Simulation summary

formula & system & functional & result \\
\hline
gas-phase protolysis Sc(Me-amd)Cp2 + CH3OH → Sc(Me-amd)(CH3O)Cp + CpH & Me-amd: N,N'-dimethylacetamidinate & ωB97X-D3(BJ) & new Sc–O bond length in the first product 1.88 angstrom; Mayer bond index for the Sc-O bond formed in the first product 0.88; Sc Hirshfeld charge (first product) 0.53 e; newly formed H–C bond distance in product 2 1.11 angstrom; second-product Mayer bond order for the newly created H–C bond 0.92 \\
Sc(OH)2(H2O)-OSc(OH)2(H2O)(aq) & dash indicates the target bond, before onset of attack & B3LYP-D4/C-PCM & r(Sc–O_leaving) 2.069 angstrom \\
fourth transition state in the aqueous cleavage of the Sc-O bond of Sc(OH)F(H2O)-OSc(OH)2(H2O) (a cluster model of Sc2O3) by HF2⁻ & 3 further explicit waters, etchant at 1 mol/L, a path on which the metal first binds the new group; at this point: Sc-O breaks & B3LYP-D4/C-PCM & r(Sc–O_leaving) 2.808 angstrom; magnitude of the imaginary wavenumber 47 cm-1 \\
the gas-phase ligand exchange Sc(acac)3 + AlH3 → ScH(acac)2 + AlH2(acac) & acac: acetylacetonate & ωB97X-D3(BJ) & first reactant's reacting Sc–O bond length 2.09 angstrom; Mayer bond order of the reacting Sc-O bond in the first reactant 0.92; Hirshfeld charge of Sc in the first reactant 0.54 e; reacting Al-H bond distance in reactant 2 1.59 angstrom; MBO(Al–H) for the reacting bond in the second reactant 0.95; Hirshfeld atomic charge q(Al) in the second reactant 0.49 e \\